Simulation summary

amorphous indium zinc oxide (1:1 In:Zn) with one O replaced by F, at an O site originally bonded to Zn at 1.93 Å, Zn at 1.95 Å, In at 2.05 Å, Zn at 2.18 Å, Fermi level at the conduction band minimum, against ½F2 and ½O2
functional: HISS
remark: a learned potential made the glass; not checked against measurements; one site in one model
ΔEf (charge +1): -0.94 eV

pristine TiN(100), bis(tert-butylimido)bis(dimethylamido)molybdenum adsorbed, 1.78 nm² cell, gas at 10 Pa
functional: transition-state theory on rev-vdW-DF2//r²SCAN+rVV10
remark: not checked against measurements
log10 of the equilibrium fractional coverage by the intact molecule at 250 °C, ignoring reactions: 0.0

glassy InGaZnO₄, In atom (bonded to 6 O; 3.66 Å from the defect) at an O vacancy (charge 0; the missing O was bonded to 2 Ga and 1 Zn; nearest metals Ga at 2.3 Å, Zn at 2.7 Å, Ga at 3.1 Å, Ga at 3.2 Å and Zn at 3.5 Å)
functional: LAK on r²SCAN geometries
remark: such values missed their lab check, which had only other elements; a learned potential made the glass; includes a lasting rearrangement of the glass
¹¹⁵In quadrupolar coupling constant C_Q: 170 MHz

a-SiO₂ with 4.1 surface OH sites per nm², etch step (*O)3SiCl + HF(g) → (*O)2SiClF + *OH (HF breaking the Si-O back bond), at the Si that starts bonded to O at 1.61, O at 1.63, O at 1.64 and Cl at 2.01 Å, whose 1.64 Å bond breaks, 1.45 nm² cell
functional: HSE06-D3(BJ)//r²SCAN+rVV10
remark: one patch of a glass that a learned potential made; one site of one small amorphous model; the surface is metastable, as it has a lower form
calculated thin-slab bandgap (before the etch step, surface states included): 7.06 eV
energy of the highest occupied state of the initial slab, referenced to vacuum: -8.64 eV
vacuum-aligned LUMO level of the starting slab: -1.58 eV
calculated Eg of the thin slab at the TS, surface states included: 7.22 eV
calculated electronic gap of the thin slab model with surface-bound products, counting surface states: 7.50 eV